- ZrRu2Si2 [I4/mmm]: vdW-DF-cx DOS within ~0.2 eV of E$_F$ 0.404 states/eV per atom